Bi₄Hf₂Ni₄Zr [No. 121] by r2SCAN → phonon free energy Fph(50 K) 27 meV atom⁻¹, phonon free energy Fph(100 K) 22 meV atom⁻¹, phonon free energy Fph(200 K) 0.0 meV atom⁻¹, phonon free energy Fph(298 K) -32 meV atom⁻¹, phonon free energy Fph(600 K) -177 meV atom⁻¹, phonon free energy Fph(1000 K) -427 meV atom⁻¹
CuNb₂O₆ [No. 2] by r2SCAN → phonon free energy Fph(50 K) 70 meV atom⁻¹, phonon free energy Fph(100 K) 69 meV atom⁻¹, phonon free energy Fph(200 K) 60 meV atom⁻¹, phonon free energy Fph(298 K) 44 meV atom⁻¹, phonon free energy Fph(600 K) -40 meV atom⁻¹, phonon free energy Fph(1000 K) -207 meV atom⁻¹